hexagonal BaIr$_2$Al$_9$ (P6/mmm) | r²SCAN | mean atomic volume 19 Å3/atom
monoclinic C$_{15}$H$_{14}$BrNO (C2) | r2SCAN+rVV10 | mean atomic volume 10 Å3/atom
CeK2Te4U (#10) | r2SCAN+rVV10 | mean atomic volume 37 Å3/atom
monoclinic CsRbTiO$_3$ (C2/c) | r²SCAN | mean atomic volume 19 Å3/atom